{"formula": "O vacancy plus F close to the interface between monoclinic-phase HfO2(001) and amorphous SiO2", "case": "distance to interface 1 = 5.9 Å, in m-HfO2", "xc": "DFT (r2SCAN)", "remark": "one site in one model; one charge is only metastable; the same calculation in HSE06 missed its lab check", "Fermi level above the monoclinic HfO2 VBM at which charge states +1 and 0 have equal formation energy [eV]": 4.59, "Fermi level above the monoclinic HfO2 VBM at which charge states 0 and -1 have equal formation energy [eV]": 4.72}
{"formula": "Al0.25Ga0.75N/Si3N4 heterostructure formed on the polar surfaces of Al0.25Ga0.75N", "case": "interstitial H (charge +1; 4.7 Å into the amorphous Si3N4 from the interface at the N face (000-1) of Al0.25Ga0.75N; nearest its centre are H at 0.0 Å, N at 1.0 Å and N at 1.9 Å) in a stack", "xc": "PBEsol on HSE06 geometries", "remark": "atoms' shifts narrowly missed their lab check; one small model of the interface", "defect-induced N 1s BE shift in the initial-state approximation (one atom, 2.5 Å from the defect center) [eV]": -0.19, "defect-induced ΔE_B(Si 2p) (initial state, averaged over 2 atoms 2.6 Å from the defect center) [eV]": 0.70, "defect-induced N 1s BE shift in the initial-state approximation (one atom, 2.8 Å from the defect center) [eV]": 2.17, "defect-induced N 1s BE shift in the initial-state approximation (one atom, 3.2 Å from the defect center) [eV]": 0.40, "defect-induced Si 2p BE shift in the initial-state approximation (one atom, 3.2 Å from the defect center) [eV]": 0.41, "defect-induced N 1s BE shift in the initial-state approximation (one atom, 3.3 Å from the defect center) [eV]": 0.46}
{"formula": "surface reaction N2H4(ads) → 2 NH2(ads) on Ir(111) with 3.1 preadsorbed acetylacetonate ligands per nm²", "case": "1.61 nm² cell, acac: acetylacetonate", "xc": "harmonic transition-state theory on optB88-vdW//rev-vdW-DF2", "remark": "the same calculation in rev-vdW-DF2 missed its lab check on clean surfaces' barriers; the layer has a lower arrangement that the search missed; the search may have missed a lower arrangement of the layer; any barrier to entering the layer is left out", "log10 of the reactive sticking coefficient at 300 °C, neglecting site blocking by the layer": 0.0}
{"formula": "a-In–Ga–Zn–O with cation ratio In:Ga:Zn = 3:2:1", "case": "H atom (neighbours In at 1.83 Å (which has 5 O), In at 1.90 Å (5 O); nearest O at 2.40 and 2.44 Å) at interstitial H (charge -1; as H on metal; nearest metals In at 1.8 Å, In at 1.9 Å, Zn at 3.0 Å, In at 3.2 Å and Ga at 3.2 Å)", "xc": "DFT (r2SCAN)", "remark": "such values missed their lab check, which had only other elements; a learned potential made the glass; usually not the lowest form at this charge; includes a lasting rearrangement of the glass", "²H quadrupole coupling constant C_Q [MHz]": 0.083, "η_Q": 0.03}